PBEsol on r2SCAN+rVV10 geometries run on SrZrO₃ perovskite (2 Y_Zr + 1 O vacancy per 8 f.u.), lowest arrangement found, stress-free, space group Pm, pseudocubic axes a ≤ b ≤ c (remark: not checked against measurements) finished: mean Y Born charge Z* parallel to a = 2.92 e, average Z*_bb(Y) = 4.36 e, mean Born effective charge Z*_cc of Y = 4.41 e, mean O Born charge Z* parallel to a = -2.66 e, average Z*_bb(O) = -2.71 e, mean Born effective charge Z*_cc of O = -2.71 e